DFT results

Calculations on an In atom (bonded to 5 O; 3.20 Å from the defect) at an O vacancy holding two H (charge +2; as one H on metal and a hydroxyl; the missing O was bonded to 1 In, 1 Ga and 1 Zn; nearest metals Zn at 1.9 Å, Ga at 2.0 Å, In at 2.5 Å, Ga at 2.7 Å and Ga at 3.1 Å) in InGaZnO₄ (amorphous) with HSE06 on r²SCAN geometries (remark: such values missed their lab check, which had only other elements; a learned potential made the glass; the sign means little, as η is near 1) yield a ¹¹⁵In nuclear quadrupole coupling constant (C_Q) of -197 MHz.